DFT results

HSE06 hybrid DFT run on AlGaSb2 in P-4m2, substitutional vanadium on the Ga site, an ordered alloy (remark: this method missed its lab check on levels) finished: 300 K emission peak width (FWHM) for capture of a VBM hole by the -1 charge state = 0.21 eV
HSE06 hybrid DFT run on α-Al2O3 in R-3c, La on Al's site next to interstitial O, charge +2, spin 1, about C1 symmetry, nucleus: Al with 5 O at 1.78 to 2.02 Å, 2.26 Å from the atom with the most spin (remark: the isotropic part lacks core polarization) finished: ²⁷Al principal hyperfine constant A_ii (smallest in magnitude) = -9.60 MHz, intermediate-magnitude principal value of the ²⁷Al hyperfine tensor = -10.3 MHz, largest-magnitude principal component of A(²⁷Al) = -10.6 MHz
r2SCAN molecular dynamics run on clean Mo(100) surface after addition of 5.1 F/nm², recoil ejection of F from the surface, kick along the outward normal to the F atom, which has 2 F-Mo bonds to the surface and is outermost, 0.79 nm² cell at 0 K, one trajectory after a recoil of 6.045 eV (remark: the fragment may still share charge with the slab where its flight was stopped) finished: height gained by the fluorine atom after 7.06 fs = 0.54 angstrom, height gained by the fluorine atom after 15.05 fs = 1.07 angstrom, height gained by the fluorine atom after 22.84 fs = 1.51 angstrom, height gained by the fluorine atom after 33.9 fs = 2.04 angstrom, height gained by the fluorine atom after 46.8 fs = 2.58 angstrom
HSE06 on r2SCAN geometries run on amorphous In-Zn-O with In:Zn = 1:2, O atom (bonded to 1 In and 3 Zn; 2.82 Å from the defect) at an O vacancy holding one H (charge +1; as H on metal; the missing O was bonded to 2 In and 2 Zn; nearest metals Zn at 1.9 Å, In at 2.0 Å, Zn at 2.3 Å, In at 2.4 Å and Zn at 3.3 Å) (remark: such values missed their lab check; a learned potential made the glass) finished: oxygen-17 quadrupolar coupling C_Q = 1.61 MHz
rev-vdW-DF2 on r2SCAN+rVV10 geometries run on BSG oxide with a 4:15 B-to-Si atomic ratio (simulation cell Si30B8O72), one CO2 molecule, at one cell's bottleneck, in a ring of 7 Si, 3 B and 10 O atoms, centred 2.44 Å from the nearest atom of the undisturbed glass, closest contact C to O 2.69 Å (remark: not checked against measurements; the glass is a bond-switching model) finished: activation energy for permeation, from the gas phase to the top of the easiest path through the glass = 0.33 eV, energy barrier for diffusion along the easiest path through the glass (highest point minus lowest-energy site) = 0.72 eV
ωB97M-V//ωB97X-D3(BJ) (ωB97X-V for some structures) run on gas-phase ligand exchange between WF6 and Ga(CH3)3 to form W(CH3)F5 and Ga(CH3)2F (remark: not checked against measurements) finished: enthalpy of the singlet transition state relative to the separated reactants at 298 K = 51.5 kJ mol⁻¹
rev-vdW-DF2 run on bond scission of adsorbed C2H6 that gives C2H5* and H* on rhodium (100) (remark: not checked against measurements) finished: reaction energy at infinite separation of the adsorbed species = -0.09 eV
r2SCAN molecular dynamics run on α-cristobalite SiO2(101) with 4.9 single silanols per nm², after adding 2.5 HCl per nm², one impact of a neutral 50 eV Ar atom, incident along the normal, on a line that passes 1.64 Å from O 0.3 Å below the top and 1.97 Å from H at the top, slab at 0 K, depths below the host's highest atom, negative above it (remark: one trajectory, not a mean) finished: projectile nearest-neighbour distance after 437.8 fs = 2.66 angstrom
r2SCAN+rVV10 run on β-Si3N4(0001) with 6.0 NH2 and 6.0 NH per nm², band of the scissor of NH2 bonded to Hf (mixed with the scissor of NH2 bonded to Si; one mode per cell) at the reacting site before the step N-Hf(NH2)(NMe2)2* + NH3 → N-Hf(NH2)2(NMe2)* + HNMe2 (earlier: Hf(NMe2)4 binds at N-H and loses NMe2 as HNMe2, then NH3 replaces the grafted group's NMe2 with NH2, releasing HNMe2), 1.5 nm² cell finished: band composition (share of the assigned motion) = 50 %
r2SCAN+rVV10 run on non-polar orthorhombic (Pbcn) Hf0.75Zr0.25O2 with Sc on 12.5% of the cation sites and compensating vacancies on 3.12% of the O sites, stress-free, one quasi-random Hf21Zr7Sc4O62 cell finished: effective coordination number around Sc = 5.1, mean Sc bond length = 2.060 angstrom, effective coordination number around Hf = 5.7, mean Hf bond length = 2.075 angstrom, effective coordination number around Zr = 5.8, mean Zr bond length = 2.098 angstrom
r2SCAN on HSE06 geometries run on zinc-blende InP in F-43m, P on In's site next to Si on In's site, charge +2, spin 1/2, about Cs symmetry, nucleus: P with 1 P at 2.25 Å and 3 In at 2.63 to 2.66 Å, 4.29 Å from the atom with the most spin (remark: the isotropic part lacks core polarization) finished: isotropic hfcc a(³¹P) = 89.4 MHz, axial hyperfine parameter b of phosphorus-31 (with A∥ = a + 2b) = 23.6 MHz
GGA-PBEsol run on equiatomic iron-cobalt in Pm-3m, in tension along [111], other stresses relaxed (remark: past the first instability in PBEsol) finished: deformation energy ΔE at 35% strain in tension = 543.1 meV/atom
r2SCAN+rVV10 run on pristine Al(111) surface, reaction TaCl5 → TaCl4* + Cl* (dissociative adsorption), 1.10 nm² cell finished: change in activation energy on including ZPE, with the adsorbed state as the initial state = -0.01 eV, ΔZPE of the transition state relative to the separated reactants = -0.01 eV, ZPE shift of the initial-state adsorption energy (before reaction) = 0.00 eV, zero-point energy correction to the reaction energy from the separated reactants to the product = -0.01 eV
ωB97M-V//ωB97X-D3(BJ) run on gaseous SbCl2(NEt2), name: dichloro(diethylamido)antimony finished: weight of Sb-centered 5p orbitals in the relaxed anion's excess-electron orbital = 75 %, weight of Cl-centered 3p orbitals in the relaxed anion's excess-electron orbital = 11 %, weight of N-centered 2p orbitals in the relaxed anion's excess-electron orbital = 9 %, RMS orbital radius of the additional electron in the relaxed negative ion = 2.0 angstrom
PBEsol on HSE06 geometries run on hexagonal lanthanum oxide in P-3m1, missing La atom complexed with substitutional Si on the La site, charge -1, spin 1/2, about C1 symmetry, nucleus: La with 7 O at 2.37 to 3.04 Å, 3.04 Å from the atom with the most spin (remark: this charge is never the stable one; the isotropic part lacks core polarization) finished: isotropic HFCC for lanthanum-139 = -1.15 MHz, ¹³⁹La dipolar hyperfine term A_dip (A∥ = A_iso + 2A_dip) = 1.91 MHz
PBEsol on HSE06 geometries run on 2H-aluminum nitride, substitutional Zr on the Al site complexed with substitutional Y on the Al site, charge -1, spin 1, about Cs symmetry, nucleus: Al with 4 N at 1.80 to 1.92 Å, 3.23 Å from the atom with the most spin, mean of 2 alike (remark: sensitive to the k-mesh) finished: quadrupole coupling constant C_Q(²⁷Al) = -4.38 MHz, spin density integrated over the atom's Voronoi cell = 0.014 electrons
r2SCAN molecular dynamics run on IGZO, lattice O atom given an initial recoil energy, layered, Ga/Zn-ordered structure, axes b < a < c, bonded to 3 In and 1 Zn, 182-atom cell at 0 K, kicked along [-0.74 1 -0.52], 51° from pointing at a bonded neighbour, on a line that passes 0.7 Å from the Ga atom 3.8 Å ahead finished: peak kinetic energy of any non-PKA atom (11.9 eV recoil) = 1.0 eV, peak kinetic energy of any non-PKA atom (14.3 eV recoil) = 0.8 eV, peak kinetic energy of any non-PKA atom (15.7 eV recoil) = 1.0 eV
HSE06 hybrid DFT run on monoclinic zirconia in P2_1/c, substitutional Ti on the Zr site complexed with substitutional Si on the Zr site, charge -1, spin 1/2, about C1 symmetry, nucleus: Zr with 7 O at 2.07 to 2.25 Å, 3.37 Å from the atom with the most spin (remark: hardly checked against measurements for such a metal; the isotropic part lacks core polarization) finished: ⁹¹Zr dipolar hyperfine term T (A∥ = a_iso + 2T) = 0.23 MHz
PBEsol ΔSCF on r2SCAN+rVV10 geometries run on adsorbate-free wurtzite-type ZnO(10-10), surface O atom (bonded to 3 Zn, and to Al of the adsorbate; 0.1 Å above the adsorbate-free surface's top heavy atom; one of 2 alike) beside the adsorbed product of the step AlMe3 → AlMe2* + Me*, coverage 0.75 per nm² (remark: its lab check passed, but had no case like this; the product may have lower forms) finished: O 1s core ionization energy (relative to the vacuum level of the surface with no adsorbate, calibrated using one experimental peak) = 535.57 eV, O 1s BE shift from the substrate signal = -0.05 eV
HSE06 hybrid DFT run on Al3N4Y in Cm, substitutional Be on the Y site, an ordered alloy finished: nearest-neighbor Be-N distance (charge state +1) = 1.75 angstrom, off-centre displacement of the Be atom at charge +1 = 0.36 angstrom, nearest-neighbor Be-N distance (charge state -1) = 1.77 angstrom, off-centre displacement of the Be atom at charge -1 = 0.07 angstrom
r2SCAN meta-GGA run on h-boron nitride, substitutional C on the N site complexed with substitutional C on the B site, at the measured lattice, charge 0, atom: C with 1 C at 1.37 Å and 2 N at 1.41 Å, part of the defect finished: C Bader charge q (ground state) = 0.69 e
DD-RSH-CAM run on rhombohedral bismuth telluride, substitutional P on the Te site, on the 6c site with 3 Bi + 2 Te neighbours at a mean 3.36 Å (remark: this method missed its lab check) finished: upper limit of the stable charge-state range = 0.00 e, lowest stable defect charge state = -1 e
DD-RSH-CAM run on Ge4S3Se in P-1, substitutional Sn on the S site, an ordered alloy, on the 2i site with 3 Ge neighbours at a mean 2.43 Å (remark: this charge state isn't settled) finished: nearest-neighbor Sn-Ge distance (charge state -2) = 2.68 angstrom, off-centre displacement of the Sn atom at charge -2 = 0.18 angstrom
ωB97M-V/C-PCM//B3LYP-D4 with no outer waters and a literature proton hydration energy run on ionization of [Te(HO2)(OH)3] in water to its conjugate base [TeO(HO2)(OH)2]⁻ and H⁺, ligand, in any protonation state: peroxide (remark: the same calculation in ωB97M-V/SMD missed its lab check) finished: acid dissociation constant (pKa) at 25 °C = 6.3
GGA-PBEsol run on Si(001)-(2×1) slab with the remaining surface sites passivated by hydrogen, band of the symmetric Si-H stretch of SiH3 bonded to Si (one mode per cell) at the reacting site after the step Si2H6(g) → SiH3* + SiH3* (at the two atoms of one dimer (bare Si and bare C)), 2.4 nm² cell (remark: the product may have lower forms) finished: average interatomic distance in the bonds that stretch = 1.502 angstrom
LAK on r2SCAN geometries run on amorphous Ga-Zn-O with Ga:Zn = 1:1, O atom (of a hydroxyl; neighbours Zn at 1.88 Å (which has 4 O), Zn at 1.98 Å (4 O); H at 0.986 Å; 0.99 Å from the defect) at interstitial H (charge -1; as a hydroxyl; nearest metals Zn at 2.2 Å, Zn at 2.4 Å, Ga at 2.5 Å, Ga at 3.0 Å and Ga at 3.0 Å) (remark: such values missed their lab check; a learned potential made the glass; metals trap two of the electrons; includes a lasting rearrangement of the glass) finished: oxygen-17 quadrupolar coupling C_Q = 6.66 MHz, asymmetry parameter η of the electric field gradient tensor = 0.39
LC-ωPBE-D3(BJ)/SMD//B3LYP-D4 run on Si–Ge bond cleavage in SiF3-Ge(SiH3)3 (a cluster model of SiGe) by OH⁻ in aqueous solution, 3 further explicit waters, etchant at 1 mol/L, associative path (remark: this method missed its lab check; no saddle was found, so a constrained structure stands in for it) finished: activation free energy ΔG‡ from the isolated reactants to TS1 at 25 °C (H transfer with formation of the Si-O bond) = 38.2 kJ mol⁻¹
rev-vdW-DF2 run on 2L MoGe2N4 (parallel, AbBcBbA BcCaCcB), sites lettered from the bottom, anions in capitals (remark: not checked against measurements) finished: valence band edge referenced to the upper vacuum level = -5.600 eV, CBM energy referenced to the top-surface vacuum level = -4.748 eV
ωB97M-V/SMD//B3LYP-D4 run on Si(GeH3)3-H cluster modelling SiGe, with its Si-H bond oxidized by CH3C(O)OOH + HF in aqueous solution, 3 further explicit waters, etchant at 1 mol/L, its parts already together, one-step oxidation (remark: this method missed its lab check) finished: ΔE_elec of the reactant complex vs. separated reactants = -35.6 kJ mol⁻¹, electronic energy of the transition state relative to the separated reactants (Si-O forms, H-O forms, Si-H breaks, O-O breaks and 4 H transfers) = 90.5 kJ/mol, E_el(product complex) − E_el(separated reactants) = -441.3 kJ mol⁻¹
RPBE ΔSCF on r2SCAN+rVV10 geometries run on bare TiN(100), Cl atom (bonded to Ti of the surface) of the adsorbed product of the step TaCl5 → TaCl4* + Cl*, coverage 0.86 per nm² (remark: not checked against measurements; the product may have lower forms) finished: ΔE_B(Cl 2p3/2) + Φ(adsorbate-free surface), relative to the average over 5 Cl bonded to Ta in gaseous TaCl5 = -5.33 eV
RPBE run on a single Zn adatom on bare NiSi(010), in the setting Pnma, whose b is the shortest axis (remark: the same calculation in r2SCAN+rVV10 missed its lab check on metal adatoms; probably depends on the cell's size; the thin slab distorts; the surface is metastable, as it has a lower form) finished: E_b of the adatom relative to the free atom (negative = bound) = -1.172 eV
r2SCAN meta-GGA run on molybdenum monocarbide in P-6m2, substitutional Rh on the Mo site finished: net Bader charge of rhodium = 0.33 e, Rh site moment, m(Rh) = 0 μB, Ω_rel = -0.9 Å³, minimum Rh-C distance = 2.22 angstrom, minimum Rh-Mo distance = 2.81 angstrom